Computed values

* rhombohedral Co4AsP3SeS3 [R3]: PET-OMat-S (machine-learned potential) Debye temperature from elastic constants 571.5 K
* monoclinic ordered CSi0.5Ge1.5 [Cm]: PET-OMAD-S (machine-learned potential) Debye temperature from elastic constants 476.1 K
* tetragonal ordered Li2S0.5Se0.5 [P4/mmm]: PBEsol Debye temperature from elastic constants 461.8 K
* monoclinic ordered Cs0.5Rb1.5KTlTe2 [Pm]: PBE0-1/3 Debye temperature from elastic constants 86.54 K
* hexagonal lutetium indium sulfide (LuInS2) [P63/mmc]: PBEsol Debye temperature from elastic constants 250.4 K
* monoclinic Cu3AuAg8 intermetallic [C2/m]: MACE-MPA-0 (machine-learned potential) Debye temperature from elastic constants 208.0 K
* beta-Co2As2O7 [C2/m]: PBEsol (remark: doubtful: it relaxed to a cell whose proportions differ from the given one's by over 8%) Debye temperature from elastic constants 405.7 K
* orthorhombic Ga2B3P5 [Imm2]: PBEsol Debye temperature from elastic constants 674.1 K